DFT results

[r2SCAN + one-dimensional multiphonon theory with HSE06 coupling] baddeleyite (ZrO2), arsenic on the zirconium site (AsZr), total magnetization (μB): 0 for q = +1, 1 for q = 0 (remark: one charge is never the lowest (negative U); the carrier changes its orbital on the way; the host also self-traps holes; depends on where the coupling is taken; such values missed their lab check badly, and real capture can be far faster): direct non-radiative multiphonon capture cross-section for holes at 300 K, defect initially in charge state 0 = 1.9e-15 cm²
[r2SCAN ΔSCF on r2SCAN+rVV10 geometries] (0001)-oriented hexagonal La2O3 with a hydroxylated surface carrying 10.0 OH sites per nm², Cl atom (in Cl3Ti; bonded to Ti, and to La of the surface; accepting 2 H bonds from O; one of 2 alike) of the adsorbed product of the step O-H* + TiCl4 → O-TiCl3* + HCl, surface concentration Γ = 0.83 nm⁻² (remark: not checked against measurements; one of several forms of this termination; the surface is metastable, as it has a lower form; the product may have lower forms): Cl 2p3/2 binding-energy shift excluding final-state relaxation, relative to Cl bound to Ti in gaseous TiCl4 = -3.00 eV
[r2SCAN ΔSCF on r2SCAN+rVV10 geometries] hydroxylated α-cristobalite SiO2(101) (single silanols, 4.9 OH/nm²), C atom (in C4H10GaO3; bonded to 2 H, O and C) of the adsorbed product of the step O-GaEt2* + O3 → O-GaEt(OOOEt)* (earlier: GaEt3 binds at O-H and loses Et as C2H6), surface concentration Γ = 0.61 nm⁻² (remark: its lab check passed, but had no case like this; the product may have lower forms): C 1s BE (vs. E_vac of the adsorbate-free surface, one-point calibration to experiment) = 291.38 eV
[r2SCAN ΔSCF on r2SCAN+rVV10 geometries] bare Cu(111), C atom (bonded to N and 3 C) of intact adsorbed tBuNHNH2, coverage 1.14 per nm² (remark: not checked against measurements; the hole is probably overscreened in this small cell): core-level C 1s binding-energy shift (relative to C bonded to N and 3 C in gaseous tBuNHNH2, after adding the adsorbate-free surface's work function) = 0.51 eV, final-state (screening) part of the C 1s shift (relative to C bonded to N and 3 C in gaseous tBuNHNH2, after adding the adsorbate-free surface's work function) = -1.83 eV
[hybrid DFT (HSE06)] α-GaN, tin–manganese complex (SnGa–MnGa), lowest-energy configuration for each charge state (remark: not checked against measurements): relaxation volume of the defect with charge 0 = 10.4 Å3, dE_f/dε for biaxial strain in the (001) plane, tension positive, q = 0 = -201 meV/%, strain sensitivity of the defect formation energy under [100] uniaxial tensile stress, signed minimum over orientations (q = 0) = -72 meV/%, maximum ∂E_form/∂ε over orientations, uniaxial tension along [100] with lateral relaxation, charge state 0 = -62 meV/%
[r2SCAN+rVV10] ZnSnO3 with an amorphous structure, reaction Zn-O + H2 → Zn-H + H-O of one molecule with one Zn-O bond, one typical bond of length 2.06 Å, attacked Zn linked to 5 O, leaving O linked to 2 Sn and 2 Zn making 104°, 109° and 110° with the bond, molecule in place, unreacted (remark: a learned potential made the glass): Bader atomic charge Q of the attacked zinc centre = 1.32 e, leaving O Bader charge = -1.27 e, partial charge (Bader) on the attacking H of the molecule = -0.04 e, Bader charge of the transferred hydrogen = 0.02 e
[harmonic transition-state theory on optB88-vdW//rev-vdW-DF2] Si3H8(ads) → SiH3SiHSiH3(ads) + H(ads) on NbSi2(10-12) (Si termination, Si precoverage 13.7 nm⁻²), 1.53 nm² surface supercell (remark: the same calculation in rev-vdW-DF2 missed its lab check on clean surfaces' barriers; the layer has a lower arrangement that the search missed): log10 k_fwd (s⁻¹) at 200 °C = 5.4, log10 k_fwd (s⁻¹) at 300 °C = 6.5, log10 k_fwd (s⁻¹) at 400 °C = 7.3, 300 °C reverse rate constant per site at unit coverages, log10(k/s⁻¹) = -1.6, log10 of the probability of reaction per surface impingement from the gas at 300 °C = -3.9
[r2SCAN-D4/SMD//B3LYP-D4] attack by H2O2, with retention of its O–O bond, that ruptures the Y–O bond of an Y(OH)2(H2O)-OY(OH)2(H2O) cluster representing Y2O3 in aqueous medium, 3 additional explicit H₂O, etchant at 1 mol L⁻¹, path starting with binding of the new group at the metal center (remark: this method missed its lab check; includes the metal's uptake of water; the metal may hold too few waters; forms with a further bridge, which can be much lower, were left out): G_rel of the reactant complex (RC) at 25 °C, with the infinitely separated reactants set to zero = -84.7 kJ mol⁻¹, activation free energy from the separated reactants to the first transition state (Y–O bond formation) at 25 °C = -57.2 kJ mol⁻¹, relative free energy of the pre-cleavage intermediate carrying a new non-aqua ligand on the metal (25 °C, sum of isolated reactants set to zero) = -104.4 kJ mol⁻¹, Gibbs energy at 25 °C of the second transition state, where the yttrium–oxygen bond breaks, referenced to infinitely separated reactants = -66.5 kJ mol⁻¹, relative Gibbs energy of the post-reaction complex (25 °C, separated reactants as zero) = -81.9 kJ mol⁻¹
[HSE06 on r2SCAN geometries] F-43m InAs host with gallium incorporated at 3.12% of the indium lattice positions (5.6×10²⁰ cm⁻³), neutral dopants in a periodic supercell, lattice constants fixed at the undoped r2SCAN+rVV10 values, without SOC (remark: not checked against measurements): VBM energy of the doped crystal relative to the pristine VBM, after alignment at the host cores = -0.006 eV, VBM spectral weight = 99 %, gallium character of the valence band edge = 0.5 %, conduction-band shift ΔEc relative to the undoped crystal, aligned at the host cores = -0.031 eV, remaining spectral weight at the bottom of the conduction band = 99 %, projection of the CBM state onto Ga = 2.0 %
[r2SCAN on HSE06 geometries] rutile GeO2 in P4_2/mnm, copper on the germanium site (CuGe), q = +1, S = 2, near-C2v point group (remark: not a gapped ground state in this method): sum of Cu atomic spin populations = 1.07 electrons, sum of Ge atomic spin populations = -0.06 electrons, sum of O atomic spin populations = 2.99 electrons
[harmonic transition-state theory on optB88-vdW//rev-vdW-DF2] the reaction WF6* → WF5* + F* on Si-terminated tetragonal WSi2(112) precovered with 14.5 F per nm², 1.24 nm² cell (remark: the same calculation in rev-vdW-DF2 missed its lab check on clean surfaces' barriers; the surface itself rearranges; the layer rearranges into a lower form than its reference; the barrier may be too high, as the path starts above the reactants' lowest state; counts from the reactant's rearranged layer; the top may be too high, as its layer is in a higher form than the reactant's; may include a further rebuilding of the surface; no saddle, and the path may rise further; may be too fast, as any rise to the separated fragments isn't counted): log10 k_fwd (s⁻¹) at 200 °C = -0.4, log10 k_fwd (s⁻¹) at 300 °C = 2.0, log10 k_fwd (s⁻¹) at 400 °C = 3.7
[LAK on r2SCAN geometries] amorphous In-Ga-Zn oxide (In:Ga:Zn = 1:4:1), Ga atom (bonded to 5 O; to 4 O without the defect; 2.74 Å from the defect) at an O vacancy (charge +2; the missing O was bonded to 1 In, 1 Ga and 1 Zn; nearest metals Zn at 2.2 Å, In at 2.4 Å, Ga at 2.7 Å, Ga at 3.2 Å and Ga at 3.8 Å) (remark: such values missed their lab check; a learned potential made the glass): NQCC C_Q for Ga-71 = 23.3 MHz
[DFT (r2SCAN)] HfO2 in Pca2_1, tantalum–carbon complex (TaHf–CO), charge +3, at a 3-fold site of O, C1 symmetry, local vibrational mode: the only one: fractional contribution of the defect's carbon atom to the kinetic energy of the mode = 0.82, normalized kinetic energy distribution (KED) weight in the mode for a neighboring O atom 1.49 Å away from the defect's C = 0.09, normalized kinetic energy distribution (KED) weight in the mode for a neighboring O atom 1.51 Å away from the defect's C = 0.05
[r2SCAN+rVV10] O-deficient antipolar orthorhombic (Pbca) Hf0.5Zr0.5O2 with 3.12% of the O sites vacant, uncompensated, lattice-matched to the polar phase's (111) plane under 0% biaxial strain, own minimum-energy orientation, cation disorder from a single Hf16Zr16O62 SQS (remark: not checked against measurements): energy referenced to the polar Pca21 film = -18.1 meV per formula unit
[r2SCAN+rVV10//rev-vdW-DF2] cleavage of HCOOH* into CHOH* and O* on the (0001) face of ruthenium predosed with 1.9 chd per square nanometre, 1.59 nm² cell, chd: 1,3-cyclohexadiene (remark: the same calculation in rev-vdW-DF2 missed its lab check on clean surfaces' barriers; the clean surface's cell may differ in width): transition-state energy relative to that on the clean surface, both referenced to the gas phase = 0.26 eV
[r2SCAN-D4//ωB97X-D3(BJ)] gas-phase dissociation Pt(C2Me2)(CO)2 → Pt(CO)2 + MeC≡CMe, C2Me2: 2-butyne (remark: not checked against measurements): BDE at 0 K = 1.46 eV